* Ta2OsB2 [P4/mnc]: r2SCAN nearest-neighbour B–B distance 1.90 Å, Os–B nearest-neighbor distance 2.37 Å, Ta–B nearest-neighbor distance 2.41 Å
* BaPt2Se3 [P41212]: r2SCAN+rVV10 shifted to the HSE06 gap calculated blueshift of the absorption onset from the bandgap 0.38 eV, energy at which direct absorption first reaches 10 per micrometre 2.62 eV, direct absorption coefficient at 589 nm 0.38 per μm, maximum theoretical PV efficiency for a 0.5-micrometer-thick absorber (direct absorption only) 15.7 %
* AuOP$_{2}$Y$_{2}$ [C2/m]: HSE06 calculated band gap 0.00 eV
* AlFe$_{2}$GaRh$_{2}$Zr$_{2}$ [P$\bar{4}$m2]: r2SCAN occupation n_4s per Ga atom 1.2, centroid of the occupied Ga 4s PDOS (E$_{F}$ = 0) -7.17 eV, occupation n_4p per Ga atom 2.6, centroid of the occupied Ga 4p PDOS (E$_{F}$ = 0) -3.08 eV, occupation n_3p per Al atom 2.4, centroid of the occupied Al 3p PDOS (E$_{F}$ = 0) -3.16 eV